Calculated properties

r²SCAN gives Mg2Cd2ZnTe5 [No. 119] an average electron effective mass of 0.14 mₑ.
r²SCAN gives Cs2HfCl4Br2 [I4/mmm] (remark: doubtful) an average electron effective mass of 1.83 mₑ.
TM predicts that LiAg3I4 [No. 121] has an average electron effective mass of 0.25 mₑ.
PBEsol gives Rb2AuLiSe2 [No. 12] an average electron effective mass of 0.39 mₑ.
r²SCAN predicts that LiLuNiSn [No. 216] has an average electron effective mass of 0.66 mₑ.
HSE06+D3(BJ) gives InGeBiS [No. 156] an average electron effective mass of 0.22 mₑ.
rVV10 predicts that SnGe3Se2STe [No. 6] (remark: doubtful) has an average electron effective mass of 0.23 mₑ.
HISS predicts that PbHg4Se2Te3 [No. 119] has an average electron effective mass of 0.13 mₑ.